First-principles data

transition-state theory on rev-vdW-DF2//r2SCAN+rVV10 (no better than guessing on published processes) gives the initial uptake of bis(ethylcyclopentadienyl)ruthenium after the inhibitor butylamine (100 Pa; a layer with a one-molecule gap in each cell wherever it stays) on bare Ru(0001) surface versus an amorphous Si$_3$N$_4$ surface with 4.3 NH$_2$ per nm² and 4.3 NH per nm² (precursor pressure at the surface 10 Pa) (remark: this method missed its lab check on sticking probabilities; first steps on ideal surfaces, not a film's selectivity; one patch of a glass that a learned potential made; the slab has a lower form; this approach missed its lab check on selectivity; uptake on Ru(0001) may be too high; uptake on Si3N4 is rough) a log10 of the uptake rate on Ru(0001) over that on Si3N4 (150 °C) of 24.3, a log10 of the uptake rate on Ru(0001) over that on Si3N4 (250 °C) of 20.7 and a log10 of the uptake rate on Ru(0001) over that on Si3N4 (350 °C) of 18.2.